First-principles data

* SnₓIr₁₋ₓO₂ (x = 0.75) (space group P4₂/mnm), random-alloy phase: r²SCAN formation energy -1.60 eV per atom
* Ca4C3S (space group P-1): r²SCAN formation energy -0.68 eV per atom